DFT results

formula & space group & functional & volume [Å³ per atom] \\
\hline
ScAuSnS4 & Imma, orthorhombic & r2SCAN & 22.0 \\
MgLa2SnO6 & R-3, rhombohedral & PBEsol & 12.8 \\
Y3AuZn2AlGa2 & Amm2, orthorhombic & MACE-MPA-0 (machine-learned potential) & 20.6 \\
ordered In0.25Ga0.75As0.25Sb0.75 & Amm2, orthorhombic & HSE06 & 28.8 \\
NbRu5 & Cmmm, orthorhombic & PBEsol & 14.0 \\
Mg3YLu3Co2 & Pm & HSE06 & 23.1 \\
RbO2Cl & Cmcm, orthorhombic & HSE06 & 21.0 \\
Sr2Au3Ga6 & P-62m & r2SCAN & 21.3 \\
Na4Y2ScInSe8 & C2/m & PBEsol & 24.1 \\
Ga5PAs3Sb & Cm & r2SCAN & 23.3 \\
Ba3Mo2O9 & R-3c, rhombohedral & PET-OMAD-S (machine-learned potential) & 14.4 \\
YScPd & Pnma, orthorhombic & r2SCAN & 22.9 \\